Computed values

compound	symmetry	system	theory	remark	substitution energy [eV]
ordered Si0.5Ge0.5	P1, no. 1	substitutional Bi impurity at the Si site (site 6 of 7), sublattice concentration 1/14	r2SCAN	doubtful	1.61